According to DFT-HSE06, Na3Sr3Zn3Bi2As (space group Imm2, orthorhombic) (remark: doubtful: it includes the strain energy of another functional's geometry) has an energy of mixing from NaSrZnBi and NaSrZnAs in the F-43m structure of -7.142 meV/atom.